Simulation summary

Q: What does r2SCAN give for AlHg₂CuS₄ (001) in I4̄2m?
A: The ionisation energy is 5.12 eV.

Q: What does r2SCAN give for 2H-niobium diselenide in P6₃/mmc?
A: The B_0 is 33 GPa.
In the lab, it shows a bulk modulus of 41 GPa.

Q: What does r2SCAN give for ordered Ta₀.₆Nb₀.₄ in I4/mmm?
A: The G-modulus is 49 GPa and the modulus of elasticity is 136 GPa.

Q: What does r2SCAN+U give for spinel CoCr2O4 in Fd-3m?
A: The lowest optic-mode frequency ω_opt,min is 198 cm⁻¹.